Computed values

The (010) facet of CuGe3As4 (space group Pmn2_1) (slab thickness = 13.3 Å) was studied in PET-OMat-S (machine-learned potential), where its surface energy equals 0.4 J/m2. Within PET-OMat-S (machine-learned potential), the (010) facet of Cu2SiSe3 (space group Cc) (slab thickness = 11.6 Å) is found to have a surface energy of 0.3 J/m2. The (110) surface of VCr8 (space group I4/mmm) (12.0 Å film) was studied in DFT-HSE06, where its work function equals 4.8 eV. Rb2MoWCl12 (space group R-3m) was studied in DFT-PBEsol, where its volume equals 27 Å³/atom.